Simulation summary

| Formula | Symmetry | Case | Method | Remark | Result |
|---|---|---|---|---|---|
| cubic scandium trialuminide | #221 | jump of one matrix aluminum atom into an adjacent vacant aluminum site, jump vector (0.5, 0.5, 0) in fractional coordinates, jump length 2.89 Å | RPBE + a wind-force scattering model | the same calculation in r2SCAN missed its lab check; its sign is often wrong in transition metals | electron-wind parameter K = ρZ_wind for I ∥ jump vector, counted negative when the wind drives the atom along the electron flow -93 μΩ-cm |
| the reaction MoOCl4* → MoOCl3* + Cl* on Si-terminated tetragonal MoSi2(112) precovered with 12.1 O per nm² | - | 1.24 nm² cell | rev-vdW-DF2 | this method missed its lab check on clean surfaces' barriers; the layer has a lower arrangement that the search missed; the surface itself rearranges; may include a further rebuilding of the surface; it binds differently on the clean surface; the top lies below the separated reactants or products | difference in gas-referenced transition-state energy between the covered and clean surfaces (covered − clean) 1.10 eV |